{"formula": "YZrTaO6", "sg": "P42nm", "xc": "SevenNet-l3i5 (machine-learned potential)", "bulk modulus [GPa]": 187}